{"compound": "rock salt Al0.75Sc0.25N with C on 2.08% of the anion sites and O on 2.08% of the anion sites", "system": "stress-free, one quasi-random Al36Sc12CN46O cell", "method": "HSE06 on r²SCAN+rVV10 geometries", "remark": "the same calculation in r2SCAN+rVV10 missed its lab check", "relative energy (wurtzite phase = 0) [meV per formula unit]": 170.4}
{"compound": "amorphous SiOCN with 11 at.% H (Si40O40N18C10H14 model)", "system": "reaction Si-O + HBr → Si-Br + H-O of one molecule with one Si-O bond, at one 1.63 Å bond picked for a low transition state, with the attacked Si bonded to 4 O, and the leaving O to 2 Si at an angle of 156° to the bond, with the molecule beside it, before it reacts", "method": "r²SCAN+rVV10", "remark": "the glass is a bond-switching model", "internuclear distance r between the attacked silicon and the leaving oxygen [Å]": 1.62, "distance between the attacked Si and the Br of the molecule [Å]": 4.27, "distance of the transferred hydrogen atom from the molecule's bromine atom [Å]": 1.44, "distance between the leaving O and the transferred H [Å]": 3.67}
{"compound": "bare (110)-oriented rutile GeO2 surface", "system": "etch step CH2F2(g) → CH2F (on 1 O) + F (on 1 Ge) (CH2F2 breaking its C-F bond), 1.07 nm² cell", "method": "HSE06-D3(BJ)//r²SCAN+rVV10", "remark": "not checked against measurements; sensitive to the slab's thickness", "forward barrier from the adsorbed state [eV]": 1.39, "TS energy relative to isolated reactants [eV]": 0.76, "backward barrier [eV]": 2.63, "overall forward barrier (maximum energy rise between any two states in reaction order) [eV]": 1.39}
{"compound": "cubic nickel disilicide", "space_group": "Fm-3m, cubic", "method": "r2SCAN meta-GGA", "bulk modulus B0 [GPa]": 161}
{"compound": "hydroxylated monoclinic HfO2(-111), with 2.3 terminal OH and 2.3 bridging OH per nm²", "system": "surface O atom (bonded to 3 Hf, and to Hf of the adsorbate; 1.1 Å below the adsorbate-free surface's top heavy atom) beside intact adsorbed Hf(OtBu)4, coverage 0.57 per nm²", "method": "HSE06 ΔSCF on r²SCAN+rVV10 geometries", "remark": "its lab check passed, but had no case like this", "O 1s binding energy (referenced to the vacuum level of the adsorbate-free surface, calibrated to one measured line) [eV]": 535.13, "O 1s core-level shift with respect to the substrate line [eV]": -0.06}
{"compound": "cubic yttria", "system": "Y-site Al next to O-site N, charge +4, C1 symmetry, local vibrational mode: the 6th highest of 6", "method": "r2SCAN meta-GGA", "fractional contribution to the kinetic energy of the mode from one oxygen atom located 1.38 Å from the defect nitrogen": 0.45, "fractional contribution to the kinetic energy of the mode from one oxygen atom located 1.33 Å from the defect nitrogen": 0.35, "fractional contribution of the defect's nitrogen atom to the kinetic energy of the mode": 0.11, "fractional contribution of the defect's aluminum atom to the kinetic energy of the mode": 0.02}
{"compound": "Si2N2O", "space_group": "Cmc21", "system": "B on Si's site next to P on Si's site, charge +1, spin 1/2, about C1 symmetry, nucleus: Si with 1 O at 1.61 Å and 3 N at 1.70 to 1.82 Å, 1.82 Å from the atom with the most spin", "method": "r²SCAN on HSE06 geometries", "remark": "not fully relaxed; the isotropic part lacks core polarization", "²⁹Si isotropic hyperfine coupling constant [MHz]": 23.4, "axial spin-dipolar term b of the ²⁹Si A-tensor (A∥ = a_iso + 2b) [MHz]": 0.46}
{"compound": "non-crystalline GeSe", "system": "one Ar atom, at one cell's lowest site, centred 2.19 Å from the nearest atom of the undisturbed glass, closest contact Ar to Se 3.14 Å, at rest", "method": "r²SCAN+rVV10", "remark": "a learned potential made the glass; bonds of the glass change", "argon partial charge from Bader analysis [e]": -0.05, "max. glass-atom displacement [Å]": 1.07, "deformation energy of the glass [eV]": 0.34, "host distortion energy retained after the gas is removed [eV]": 0.07}
{"compound": "the gas-phase dissociative electron attachment e⁻ + ScPhCl2 → ScCl2 + Ph⁻", "method": "B2GP-PLYP-D3(BJ)//ωB97X-D3(BJ)", "remark": "not checked against measurements", "thermodynamic energy threshold E_thr at 0 K [eV]": 2.63}
{"compound": "cubic Al8SbAs7", "space_group": "F-43m, cubic", "system": "Si interstitial defect, an ordered alloy, with the pure elements as reservoirs", "method": "r²SCAN with HSE06 band edges", "remark": "a lower state may be missing; not checked against measurements", "formation energy with the Fermi level at midgap [eV]": 3.50, "ground-state defect charge for EF − EV = Eg/2 [e]": 2}
{"compound": "alpha-aluminum oxide", "system": "Al-site Ca next to a H interstitial defect, in its lowest form at each charge", "method": "r2SCAN meta-GGA", "remark": "the supercell may bias an open shell's anisotropy; not checked against measurements", "dE_f/dε_∥ ((001) biaxial strain, tension positive, charge state +2, EF = E_VBM) [meV/%]": -234, "strain sensitivity of the defect formation energy under [100] uniaxial tensile stress, signed minimum over orientations (q = +2, Fermi level at VBM) [meV/%]": -113, "max ∂E_form/∂ε for [100] uniaxial stress, tension positive, maximum taken over orientations, charge state q = +2, εF = VBM [meV/%]": -28}
{"compound": "H-covered 3C-SiC(001)-2×1", "system": "neutral N atom on Si's site, 1.52 nm² cell", "method": "RPBE//r²SCAN+rVV10", "remark": "r2SCAN+rVV10 missed its lab check; the dopant has lost some of that site's bonds", "segregation energy from the 9th atomic layer to the surface layer, with the displaced H of that site given off as ½ H2, negative if favorable [eV]": -3.85}
{"compound": "hexagonal palladium silicide", "space_group": "P-62m, hexagonal", "system": "freestanding 1.25 nm thick membrane with (0001) surface orientation, made, 7 atomic layers, both faces Pd/Si-terminated and cut 1.75 Å above the next Pd/Si layer", "method": "RPBE on rescaled r²SCAN geometries", "remark": "not checked against measurements", "per-atom excess energy E_exc vs. bulk (0 K, extra atoms vs. diamond Si) [eV per atom]": 0.152, "surface energy per nominal area at 0 K (excess atoms referenced to diamond-cubic Si) [J m⁻²]": 1.04}
{"compound": "(101)-oriented alpha-cristobalite SiO2 with 4.9 Q3 Si-OH surface sites per nm²", "system": "band of the antisymmetric C-H stretch of CH3 bonded to Si (6 modes per cell) at the reacting site before the step O-SiMe3* + SiCl4 → O-SiCl3* + SiMe3Cl (earlier: SiMe3(NMe2) binds at O-H and loses NMe2 as HNMe2), 1.6 nm² cell", "method": "HSE06-D3(BJ)", "d_avg of the bonds involved in the stretching mode [Å]": 1.094}
{"compound": "splitting of adsorbed SiH4 into adsorbed SiH3 and one hydrogen adatom on Si-terminated Mo3Si(110) with silicon predeposited at an areal density of 17.7 atoms/nm²", "system": "1.35 nm² cell", "method": "harmonic transition-state theory on optB88-vdW//rev-vdW-DF2", "remark": "the same calculation in rev-vdW-DF2 missed its lab check on clean surfaces' barriers; the saddle has no imaginary mode on a rigid slab; the search may have missed a lower arrangement of the layer", "log10(kf/s⁻¹) at 200 °C": 2.8, "log10(kf/s⁻¹) at 300 °C": 4.2, "log10(kf/s⁻¹) at 400 °C": 5.2, "log10 of the reactive uptake coefficient per gas-surface collision at T = 300 °C": -6.4}
{"compound": "clean AlN(10-10)", "system": "C atom (in C2H5Zn; bonded to 3 H and C) of the adsorbed product of the step ZnEt2 → ZnEt* + Et*, coverage 1.08 per nm²", "method": "r²SCAN on r²SCAN+rVV10 geometries", "remark": "the product may have lower forms", "ground-state q_Bader(C) [e]": -0.07, "final-state partial charge on C from Bader analysis, including the charge of the core hole [e]": -1.12, "screening electrons gained by the adsorbate with the core hole (Bader count, which overstates charge transfer)": 0.18}
{"compound": "rock salt AlN with Mg on 37.5% of the cation sites and W on 12.5% of the cation sites", "system": "stress-free, one quasi-random Al24Mg18W6N48 cell", "method": "HSE06 on r²SCAN+rVV10 geometries", "remark": "the same calculation in r2SCAN+rVV10 missed its lab check", "relative energy (wurtzite phase = 0) [meV per formula unit]": -20.2}
{"compound": "surface reaction HCHO* → HCO* + H* over Mo(110) in the presence of 2.3 adsorbed acac groups per nm²", "system": "1.75 nm² cell, acac: acetylacetonate", "method": "rev-vdW-DF2", "remark": "this method missed its lab check on clean surfaces' barriers; the layer has a lower arrangement that the search missed", "activation barrier relative to the adsorbed reactant [eV]": 0.33}
{"compound": "the reactant complex of the gas-phase protolysis MoO2I2 + HN(CH3)2 → MoO2(N(CH3)2)I + HI", "system": "singlet", "method": "PBE0-D3(BJ)//ωB97X-D3(BJ)", "remark": "not checked against measurements", "H − H(separated reactants) at 298 K [kJ/mol]": -81.9}
{"compound": "CH3N(CH3)CH2CHNCH2(ads) on NiAl(100) with Al termination", "method": "RPBE//rev-vdW-DF2", "remark": "the same calculation in rev-vdW-DF2 missed its lab check", "formation energy w.r.t. CH4(g) + NH3(g) + H2(g) [eV]": 5.62}
{"compound": "tetragonal Ru2Al3", "space_group": "I4/mmm, tetragonal", "system": "vacancy-mediated migration of Cr, on Al's site, paired with a vacancy of Al", "method": "PBEsol on r²SCAN geometries", "Cr magnetic moment in the lowest-energy configuration [μB]": 0}
{"compound": "RuAl(110)/Pca2_1-Hf0.5Zr0.5O2(001)/RuAl(110) heterostructure under short-circuit boundary conditions", "system": "8 cation planes thick, ordered alloy, CsCl-type RuAl strained to fit the film, abrupt single-domain model, polarization counted from cubic fluorite, with 1/2 H added for each outermost cation at its top interface, polarized toward the top interface, at the interface that the polarization points toward", "method": "r²SCAN+rVV10", "remark": "not checked against measurements", "areal number density of film Hf to electrode Al contacts [per nm²]": 6.3, "minimum d(Hf–Al) across the interface (film Hf, electrode Al) [Å]": 2.94, "avg. contact length, film Hf to electrode Al [Å]": 3.12}
{"compound": "adsorbed AlCl3 on the Al/Cu-terminated (001) facet of the η2 phase of CuAl (lattice parameters a > c > b)", "method": "r²SCAN+rVV10//rev-vdW-DF2", "remark": "the same calculation in rev-vdW-DF2 missed its lab check on binding energies", "harmonic-oscillator adsorption free energy at 10 Pa, 200 °C [eV]": -1.12, "harmonic-oscillator adsorption free energy at 10 Pa, 300 °C [eV]": -0.87, "harmonic-oscillator adsorption free energy at 10 Pa, 400 °C [eV]": -0.62}
{"compound": "step MoBr2* + H* → MoBr* + HBr* on Mo5Si3(110) with Si termination", "method": "RPBE//rev-vdW-DF2", "remark": "this method puts whole depositions too far uphill", "reaction energy for separately adsorbed reactants and products [eV]": 2.20}